First-principles data

Crystal	Case	Theory	Remark	Enthalpy of reaction at 298 K [eV]
the reaction Rh(EtCp)(chd)(g) + 13 HCOOH(g) → Rh(s) + 26 CO(g) + 43/2 H2(g)	chd: 1,3-cyclohexadiene	CCSD(T) with measured sublimation enthalpies	-	18.72
reaction Co(CO)3(NO)(g) + 2 SiH4(g) → CoSi2(s) + 3 CO(g) + 3 H2(g) + 1/2 N2(g) + H2O(g)	-	ωB97M(2) with measured sublimation enthalpies and rev-vdW-DF2's formation energy of the solid	the same calculation in ωB97M-V missed its lab check	-0.93
reaction Pt(acac)2(g) + 3 HCHO(g) → Pt(s) + 3 C2H4(g) + 7 CO(g) + 4 H2(g)	acac: acetylacetonate	CCSD(T) with measured sublimation enthalpies	-	3.06
reaction Ni(CH2CHCH2)Cp(g) + 3 CH3CH(CH3)OH(g) → Ni(s) + 3 CH3C(CH3)O(g) + 8/3 CH3CHCH2(g)	-	ωB97M-V with measured sublimation enthalpies	this method missed its lab check	-0.87
the reaction Ti(CH3)2Cp2(g) + SiH4(g) → TiSi(s) + 16/7 CpH(g) + 2 H2(g) + 4/7 CH4(g)	-	CCSD(T) with measured sublimation enthalpies and rev-vdW-DF2's formation energy of the solid	-	0.49
overall reaction WF6(g) + B2H6(g) = W(s) + 2BF3(g) + 3H2(g)	-	CCSD(T) with measured sublimation enthalpies	-	-5.01
reaction Mo((CH3)3CN)2Cl2(g) + 3/2 CH3OH(g) → Mo(s) + 2 CH3C(CH3)NH(g) + 3/2 CO(g) + 2 CH4(g) + 2 HCl(g)	-	ωB97M-V with measured sublimation enthalpies	this method missed its lab check	0.87
the reaction Ru(hfac)2(CO)2(g) + 4 N2H4(g) → Ru(s) + 6 HCN(g) + 6 CO(g) + N2(g) + 12 HF(g)	hfac: hexafluoroacetylacetonate	ωB97M(2) with measured sublimation enthalpies	the same calculation in ωB97M-V missed its lab check	1.04
reaction 2 Ni(dmap)2(g) + SiH3CH3(g) → Ni2Si(s) + 2 Hdmap(g) + 2 CH3N(CH3)CH2C(CH3)O(g) + 3/2 H2(g) + CH3(g)	Hdmap: 1-dimethylamino-2-propanol, dmap: 1-dimethylamino-2-propoxide	CCSD(T) with measured sublimation enthalpies and rev-vdW-DF2's formation energy of the solid	-	1.54
reaction Cu(P(CH3)3)(acac)(g) + 2 [AlH(CH3)2]2(g) → CuAl(s) + Al(acac)(CH3)2(g) + 2 Al(CH3)3(g) + P(CH3)3(g) + 2 H2(g)	acac: acetylacetonate	ωB97M-V with measured sublimation enthalpies and rev-vdW-DF2's formation energy of the solid	this method missed its lab check	-1.60
reaction Co(CH2CHCH2)(CO)3(g) + 1/2 CH3OH(g) → Co(s) + 3/2 CH2CCH2(g) + 3/2 CO2(g) + 1/2 HCHO(g)	-	ωB97M(2) with measured sublimation enthalpies	the same calculation in ωB97M-V missed its lab check	3.93
reaction 2 Ni(CH2CHCH2)Cp(g) + 6 Al(CH3)2Cl(g) → Ni2Al3(s) + 3 Al(CH3)Cl2(g) + 7 C2H2(g) + 11 CH3(g)	-	ωB97M(2) with measured sublimation enthalpies and rev-vdW-DF2's formation energy of the solid	the same calculation in ωB97M-V missed its lab check	31.04
gas–solid reaction 5 Ti[N(CH3)2]4(g) + 3 SiCl4(g) ⟶ Ti5Si3(s) + 20 CH3NCH2(g) + 4 H2(g) + 12 HCl(g)	-	CCSD(T) with measured sublimation enthalpies and rev-vdW-DF2's formation energy of the solid	-	32.20
the reaction 5 MoH2Cp2(g) + 3/2 Si2Cl6(g) + 29/2 H2(g) → Mo5Si3(s) + 5 CpH(g) + 25/2 C2H4(g) + 9 HCl(g)	-	CCSD(T) with measured sublimation enthalpies and rev-vdW-DF2's formation energy of the solid	-	2.35
the reaction ScCp2Cl(g) + 1/2 Si2H6(g) → ScSi(s) + 2 CpH(g) + HCl(g)	-	CCSD(T) with measured sublimation enthalpies and rev-vdW-DF2's formation energy of the solid	-	2.56
reaction TiCpCl3(g) + 7/2 SiH3CH3(g) → TiSi2(s) + 17/6 CH3CCH(g) + 3/2 SiCl2(g) + 22/3 H2(g)	-	ωB97M(2) with measured sublimation enthalpies and rev-vdW-DF2's formation energy of the solid	the same calculation in ωB97M-V missed its lab check	8.67